According to PET-MAD-S 1.6 (machine-learned potential), PtPdSi2 (Pmn21) has a ΔEf of -0.62 eV per atom.